[HSE] hexagonal boron nitride, Si substitutional on B (Si_B), at the measured lattice, charge 0, spin 1/2, about C3v symmetry, nucleus: B with 3 N at 1.43 to 1.46 Å, 2.63 Å from the atom with the most spin, mean of 6 alike: quadrupole coupling eQVzz/h of ¹¹B = 3.68 MHz, field-gradient asymmetry η = 0.03, net spin on the atom (in its Voronoi cell) = 0.008 electrons, net p spin on the atom (in its PAW sphere) = 0.003 electrons